First-principles data

[r²SCAN+rVV10] AlGaIn₂Te₄ [C2, No. 5]: ∂E_g/∂p = -205 meV/GPa, calculated volume deformation potential of the band gap a_V = 4.62 eV, calculated direct-gap volume deformation potential a_V = 4.68 eV, bulk modulus −V(∂P/∂V) = 22.6 GPa
[r²SCAN+rVV10] Li₂PdO₆H₆ [P-3, No. 147]: splitting of the top two valence bands = 0.33 eV
[r²SCAN+rVV10] PuPbKCl₆ [P4₂nm, No. 102]: separation of the two highest valence bands in the VBM spin channel = 0.00 eV, energy separation between the spin-up and spin-down valence-band maxima = 1.88 eV
[r²SCAN+U] MoWMnO₆ [Pc, No. 7]: absolute local spin moment on Mn including SOC = 4.13 μ_B, absolute local spin moment on Mo including SOC = 1.03 μ_B, total spin moment (SOC included) = 3.00 μB per formula unit
[r2SCAN] La3Ni2PdSn3 [P-62m]: size of the Ni NMR quadrupolar coupling C_Q = 30.1 MHz, frequency of the uppermost Ni NQR line = 15.1 MHz, EFG V_zz (Pd) = 2.07 ×10²¹ V/m², (V_xx − V_yy)/V_zz at the Pd site = 0.00, size of the Pd NMR quadrupolar coupling C_Q = 33.0 MHz, frequency of the uppermost Pd NQR line = 9.89 MHz
[r2SCAN] HfLa₃P₄ [Cmmm, No. 65]: EFG V_zz (Hf) = -6.47 ×10²¹ V/m², (V_xx − V_yy)/V_zz at the Hf site = 0.15, size of the Hf NMR quadrupolar coupling C_Q = 527 MHz, frequency of the uppermost Hf NQR line = 113 MHz
[r2SCAN] V₂Ca₂SrO₈ [R-3, No. 148]: B/G ratio = 2.31, longitudinal speed of sound = 6.33 km/s, transverse wave speed c_T = 3.32 km/s, average sound velocity = 3.71 km/s, characteristic Debye temperature Θ = 469 K, glass limit of κ_lat = 1.3 W/m·K
[r²SCAN + spin-orbit coupling] Sb₂O₂S [P2₁/m, No. 11]: VB spin splitting = 0.00 meV, VB spin-splitting coefficient α = 0.00 eV Å, conduction-electron spin splitting = 0.00 meV, coefficient α of the linear-in-k spin splitting in the conduction band = 0.00 eV Å
[r2SCAN] Cu2Sb-type MnAlGe [P4/nmm]: 3d-projected electron count per Mn site in the occupied bands = 5.9, centroid of the occupied Mn 3d PDOS (E_F = 0) = -2.45 eV, 3p-projected electron count per Al site in the occupied bands = 2.0, centroid of the occupied Al 3p PDOS (E_F = 0) = -4.91 eV, 4s-projected electron count per Ge site in the occupied bands = 1.3, centroid of the occupied Ge 4s PDOS (E_F = 0) = -9.46 eV
[r2SCAN] AuEr₂ [Pnma, No. 62]: DOS at the Fermi level (SOC included) = 0.72 per eV per atom
[r2SCAN] Co₉ZrY₂ [R-3m, No. 166]: EFG V_zz (Y) = -1.43 ×10²¹ V/m², (V_xx − V_yy)/V_zz at the Y site = 0.00, EFG V_zz (Zr) = 8.38 ×10²¹ V/m², (V_xx − V_yy)/V_zz at the Zr site = 0.00, size of the Zr NMR quadrupolar coupling C_Q = 35.6 MHz, frequency of the uppermost Zr NQR line = 10.7 MHz
[r2SCAN] SnPdSc [P-62m, No. 189]: first-neighbor distance r(Pd–Sn) = 2.73 Å, first-neighbor distance r(Sc–Pd) = 2.93 Å
[r2SCAN] RhNi₃Ca₂Si₄ [P-4m2, No. 115]: optical dielectric constant (real part, 633 nm) = -5.8, imaginary part of the relative permittivity at 633 nm = 15
[r²SCAN+rVV10] N₂H₈TcCl₆ [Fm-3m, No. 225]: mean atomic volume = 14 A^3/atom
[r2SCAN] Pt₅TaTi₂ [Ibam, No. 72]: calculated band gap including spin-orbit coupling = 0.00 eV
[r2SCAN] BiTmCa₂O₆ [R3, No. 146]: splitting of the top two valence bands = 0.00 eV